Within r2SCAN+U, an upper bound, lithium nickel orthosilicate in Pmn21, no. 31 is found to have a polarisation reversal barrier of 111.1 meV/atom.